Computed values

crystal	space group	case	method	remark	DOS near E<sub>F</sub> (about ±0.2 eV) [states/eV per atom]
orthorhombic Ir<sub>6</sub>TiMg<sub>5</sub>(001) surface	Immm	thickness t = 6.5 Å	r²SCAN+D3(BJ)	-	0.725
hexagonal CaBa<sub>5</sub>(10-10) surface	P-62m	thickness t = 12.8 Å	DFT (r2SCAN)	doubtful: the cells may differ in a second way, such as a distortion that only some of them made, so their differences needn't come from the stated change	1.654
Nb2WSi2	P4/mbm	(101) surface, 9.3 Å film	DFT (r2SCAN)	-	0.576
monoclinic RhMg<sub>2</sub>Ca<sub>8</sub>(001) surface	C2/m	thickness t = 6.7 Å	DFT (r2SCAN)	-	0.954